First-principles data

compound; symmetry; case; method; remark; result; expt.
Mg4La2PdAu; Amm2, no. 38; neutral interstitial N atom, 32-atom cell, from the pure elements; SevenNet-l3i5 (machine-learned potential); -; energy of formation -2.07 eV; -
Yb2CN2O2; P-3m1; S substituting for N, 1 in 8; r2SCAN-L; -; density of electronic states g(E) within roughly 0.4 eV on either side of the Fermi level 0.297 states/eV per atom; -
γ-magnesium orthosilicate; -; -; mTASK; -; computed VBM–CBM gap 7.92 eV; Mg2SiO4 (forsterite, Pnma): band gap = 7.8 eV
TiMoSTe3; P3m1, no. 156; Ta-on-Ti substitution, 1 in 4; r²SCAN; -; computed energy gap between occupied and unoccupied states 0.000 eV; -
MgLaY; I4mm, no. 107; -; r²SCAN; -; volume 31.8 Å³/atom; -
Sc4C2SbTe; P-6m2, no. 187; neutral Sb on the Sc site (site 2 of 2), 32-atom cell, from the pure elements; HSE06; doubtful: it includes the strain energy of another functional's geometry; energy of formation 3.69 eV; -
ordered Hg0.5Zn0.5S; R3m, no. 160; neutral Hg on the Zn site, 28-atom cell, from the pure elements; HSE06; -; energy of formation 1.36 eV; -
Ag3Cu2Al2; R3m, no. 160; (11-20) surface, 4.2 Å film; r²SCAN; -; work function 4.51 eV; -